Calculated properties

## Nb₂RuPd₅ (Pbam), neutral Ru-site vacancy, vs. pure elements, 32 atoms/cell
MACE-MPA-0 (machine-learned potential) results
formation enthalpy: 2.26 eV